[GLLB-SC] In4Ga2Se5S (P3m1), under an applied pressure of 6 GPa: me* = 0.12 m_e
[v2-sregTM] CsRhSe2 (R-3m): me* = 0.33 m_e
[HLE16] 3R-copper indium oxide: me* = 0.41 m_e
[LDA] potassium aluminate (Pbca), biaxially strained by +0.8% in the (001) plane: me* = 0.43 m_e
[PBEsol] ordered Hg0.375Cd0.625S0.875Se0.125 (P3m1), fixed Hg3Zn5S7Se cell (remark: doubtful: the gap is so narrow that the bands may be inverted): me* = 0.05 m_e
[PBEsol] NaCd2InS4 (Cm): me* = 0.17 m_e
[vdW-DF-cx] ScPb2TaO6 (P4/mmm), under an applied pressure of 4 GPa (remark: doubtful): me* = 0.43 m_e
[PBEsol] hexagonal lithium peroxide (P63/mmc), biaxially strained by -1.5% in the (10-10) plane (remark: doubtful: two programs disagree under PBEsol): me* = 0.96 m_e
[HSE06] rhombohedral bismuth ferrite (R3c), [1-100], [11-20] shear strain component = +5.4%: me* = 2.11 m_e
[TASK] Ga3Se2S (P3m1), biaxially strained by -0.75% in the (0001) plane (remark: doubtful): me* = 0.60 m_e
[MS0] Sr4TeSe3 (Imma): me* = 0.39 m_e
[r2SCAN] β-lithium orthotantalate, -3% strain applied along the [100] axis (remark: doubtful): me* = 1.85 m_e
[rev-vdW-DF2] cadmium telluride (P-3m1): me* = 0.12 m_e [experiment: CdTe (F-43m): electron mass 0.11 m_e (298 K)]
[BLYP] Sn2MgO3 (Pmn21), biaxially strained by -1% in the (001) plane: me* = 0.52 m_e
[LDA] C4H4Cl2HgN2 (C2/c): me* = 2.04 m_e
[rSCAN] Ca2AuO2Cl (R-3m), biaxially strained by -1% in the (0001) plane: me* = 0.58 m_e
[r2SCAN] C18H16N2O4 (P-1), biaxially strained by -1% in the (100) plane (remark: doubtful): me* = 3.32 m_e
[HLE16] HfZr2S3Se3 (Cm), biaxially strained by -0.8% in the (001) plane (remark: doubtful): me* = 0.73 m_e
[MVS] GaBN2 (P3m1), +2% biaxial strain in the (0001) plane, other dimensions held: me* = 0.33 m_e
[GLLB-SC] GaBPAs (R3m): me* = 0.31 m_e
[r2SCAN] wurtzite-stannite copper zinc germanium sulfide (Pmn21), +0.8% strain applied along the [010] axis: me* = 0.19 m_e
[LDA] Cu2ZrS3 (P21/m) (remark: doubtful: it relaxed to a cell whose proportions differ from the given one's by over 8%): me* = 0.80 m_e
[PBEsol] Ba3SSe2 (Immm), +3% shear strain between [001] and [100] (remark: doubtful): me* = 0.41 m_e
[PBEsol] BaBiLiSSe2 (Cmcm): me* = 0.30 m_e
[PBEsol] YAgSe2 (C2/m): me* = 0.94 m_e
[PBEsol] anticotunnite lithium oxide, biaxially strained by +3% in the (100) plane: me* = 0.76 m_e
[rev-vdW-DF2] CO (Pnma): me* = 1.51 m_e
[HSE06] CaHfSiO5 (C2/c): me* = 0.52 m_e
[HSE06+D3] beryllium selenide (P-3m1), fixed BeS cell: me* = 0.46 m_e
[PBEsol] CsCrSb2S7 (C2): me* = 0.30 m_e
[vdW-DF-cx] tin(II) oxalate (C2/c), -1.5% (001) biaxial strain, out-of-plane dimension fixed (remark: doubtful): me* = 3.94 m_e
[PBEsol] Hg3HfSe2Br6 (P21/c), [100], [010] shear strain component = +3.38% (remark: doubtful): me* = 0.40 m_e